Calculations on Cd4SeTe2S [Pm] with BLYP (remark: doubtful: it includes the strain energy of another functional's geometry) yield a ΔE<sub>mix</sub> vs. Amm2 Cd<sub>4</sub>SeTe<sub>3</sub> and Amm2 Cd<sub>4</sub>SeS<sub>3</sub> of 26.27 meV/atom.